DFT results

Compound	Symmetry	System	Functional	Result
Ni3Ti2S2	R-3m	on the lattice of Ni3Sn2S2	PBE	density of states within about 0.2 eV of the Fermi level 1.205 states/eV per atom; spin polarisation near the Fermi level 37.72 %; largest spin moment on one atom 0.764 μB
AlB2-type yttrium diboride	P6/mmm	biaxially strained by -1.5% in the (10-10) plane	PBE	density of states within about 0.2 eV of the Fermi level 0.317 states/eV per atom; mean Fermi velocity 5.993 10⁵ m/s
hexagonal Au1 Mg1 Sn1	P6_3mc	-	PBEsol	density of states within about 0.2 eV of the Fermi level 0.344 states/eV per atom; Drude plasma energy (mean over directions) 6.015 eV; Drude plasma energy (in the basal plane) 6.284 eV; Drude plasma energy (along c) 5.438 eV; resistivity times mean free path, ρλ (mean over directions) 13.53 10⁻¹⁶ Ω m²; resistivity times mean free path, ρλ (in the basal plane) 12.64 10⁻¹⁶ Ω m²
fcc platinum	-	pressurized to 5 GPa	PBE	density of states within about 0.2 eV of the Fermi level 1.736 states/eV per atom; mean Fermi velocity 4.406 10⁵ m/s